At the r2SCAN meta-GGA level, HfIrPtNi [Pmmm] shows an energy of formation of -0.85 eV per atom.

At the r2SCAN meta-GGA level, Mo4InB2P [P-6m2] shows an energy of formation of -0.33 eV per atom.